Task: estimate the DFT-r2SCAN result for Ni4In3Ga2 (space group C2/m).
Answer: colour parameter L* 77, CIELAB a* (+ red, − green) 0.00, CIELAB b* 4 and chroma C* 4

Task: estimate the DFT-r2SCAN result for SrCoNiAs2 (space group I-4m2).
Answer: colour parameter L* 70, CIELAB a* (+ red, − green) 8, CIELAB b* 13 and chroma C* 15

Task: estimate the DFT-r2SCAN result for Ca2Pt4Zn5 (space group Fmmm).
Answer: colour parameter L* 81, CIELAB a* (+ red, − green) 1, CIELAB b* 6 and chroma C* 6

Q: What does DFT-r2SCAN give for Mg2Pd6Cu (space group P42/mnm)?
A: The colour parameter L* is 80, the CIELAB a* (+ red, − green) is 1, the CIELAB b* is 2 and the chroma C* is 3.

Q: What does DFT-r2SCAN give for La2AuAl3 (space group P63/mmc)?
A: The colour parameter L* is 81, the CIELAB a* (+ red, − green) is -1, the CIELAB b* is 1 and the chroma C* is 1.

Q: What does DFT-r2SCAN give for ScPd2Si2 (space group P4/nmm)?
A: The colour parameter L* is 75, the CIELAB a* (+ red, − green) is 3, the CIELAB b* is 0.00 and the chroma C* is 3.

Task: estimate the DFT-r2SCAN result for TiPdAg (space group I4mm).
Answer: colour parameter L* 74, CIELAB a* (+ red, − green) 3, CIELAB b* 2 and chroma C* 3

Task: estimate the DFT-r2SCAN result for Sc4SiCSb (space group Cmcm).
Answer: colour parameter L* 72, CIELAB a* (+ red, − green) -1, CIELAB b* 3 and chroma C* 3

Task: estimate the DFT-r2SCAN result for Y4Mg (space group I4/mmm).
Answer: colour parameter L* 77, CIELAB a* (+ red, − green) -2, CIELAB b* -3 and chroma C* 4

Task: estimate the r2SCAN+rVV10 result for AsTe5 (space group Cmmm).
Answer: colour parameter L* 93, CIELAB a* (+ red, − green) 0.00, CIELAB b* 0.00 and chroma C* 0.00

Task: estimate the DFT-r2SCAN result for Th3Al2C2 (space group I4/mmm).
Answer: colour parameter L* 79, CIELAB a* (+ red, − green) -1, CIELAB b* 6 and chroma C* 6

Q: What does DFT-r2SCAN give for YbCo4P12 (space group Im-3)?
A: The colour parameter L* is 72, the CIELAB a* (+ red, − green) is -1, the CIELAB b* is -6 and the chroma C* is 6.

Q: What does DFT-r2SCAN give for Zr6CoAs2 (space group P-62m)?
A: The colour parameter L* is 78, the CIELAB a* (+ red, − green) is -2, the CIELAB b* is 4 and the chroma C* is 4.

Task: estimate the r2SCAN+rVV10 result for InSnSbSe (space group R3m).
Answer: colour parameter L* 75, CIELAB a* (+ red, − green) -4, CIELAB b* -3 and chroma C* 5

Task: estimate the DFT-r2SCAN result for Ti3PS3 (space group I4132).
Answer: colour parameter L* 69, CIELAB a* (+ red, − green) -4, CIELAB b* 11 and chroma C* 12

Task: estimate the DFT-r2SCAN result for Y2Pd3Ag2 (space group C2/m).
Answer: colour parameter L* 71, CIELAB a* (+ red, − green) 2, CIELAB b* 3 and chroma C* 3